{"compound": "α-Al2O3", "space_group": "R-3c", "system": "Ge on Al's site next to Hf on Al's site, charge -1, spin 1/2, about C3 symmetry, nucleus: O with 4 Al at 1.81 to 2.02 Å, 4.2 Å from the atom with the most spin, mean of 3 alike", "method": "r²SCAN on HSE06 geometries", "site spin magnetisation (Voronoi-cell integration) [electrons]": 0.003}
{"compound": "monoclinic HfO2", "system": "F_O–Y_Hf center, charge -1, spin 1/2, on the O site with 3 Hf at a mean 2.08 Å, about C1 symmetry, nucleus: F with 2 Hf at 2.16 to 2.22 Å, 1 Y at 2.24 Å and 1 O at 2.47 Å, part of the defect, 2.16 Å from the atom with the most spin", "method": "HSE06 hybrid DFT", "site spin magnetisation (Voronoi-cell integration) [electrons]": 0.010, "p-orbital spin population in the atom's PAW sphere [electrons]": 0.001}
{"compound": "4H-SiC", "space_group": "P63mc", "system": "vanadium (V, which isn't a vacancy) on Si's site next to a vacancy of C, 4H polytype, charge +1, spin 1, on the hexagonal site of C and the hexagonal site of Si, about C3v symmetry, nucleus: Si with 4 C at 1.88 to 1.91 Å, 5.23 Å from the atom with the most spin, mean of 6 alike", "method": "PBEsol on HSE06 geometries", "site spin magnetisation (Voronoi-cell integration) [electrons]": 0.006}
{"compound": "diamond cubic Si", "space_group": "#227", "system": "Ga_Si–Pt_Si center, charge 0, spin 1/2, about Cs symmetry, nucleus: Si with 3 Si at 2.34 to 2.36 Å and 1 Pt at 2.35 Å, 2.35 Å from the atom with the most spin", "method": "HSE06 hybrid DFT", "site spin magnetisation (Voronoi-cell integration) [electrons]": 0.211, "s-projected spin magnetization within the atom's PAW sphere [electrons]": 0.011, "p-orbital spin population in the atom's PAW sphere [electrons]": 0.080}
{"compound": "C", "space_group": "Fd-3m", "system": "Mg on C's site next to interstitial H, charge +1, spin 1, about C3v symmetry, nucleus: C with 1 H at 1.01 Å and 3 C at 1.51 Å, 2.94 Å from the atom with the most spin", "method": "r²SCAN on HSE06 geometries", "site spin magnetisation (Voronoi-cell integration) [electrons]": -0.002}
{"compound": "HfZrO4", "space_group": "Pc", "system": "W on Hf's site next to a vacancy of Hf, polar orthorhombic phase, Hf and Zr in alternate (001) planes, charge -3, spin 1/2, about C1 symmetry, nucleus: Hf with 7 O at 2.07 to 2.21 Å, 3.75 Å from the atom with the most spin", "method": "HSE06 hybrid DFT", "site spin magnetisation (Voronoi-cell integration) [electrons]": 0.002, "d contribution to the site's PAW-sphere spin magnetisation [electrons]": 0.002}
{"compound": "hexagonal La2O3", "space_group": "#164", "system": "Zr_La–O_i center, charge 0, spin 1/2, about Cs symmetry, nucleus: La with 7 O at 2.37 to 2.71 Å, 2.55 Å from the atom with the most spin, mean of 2 alike", "method": "PBEsol on HSE06 geometries", "remark": "this charge is never the stable one", "site spin magnetisation (Voronoi-cell integration) [electrons]": -0.001}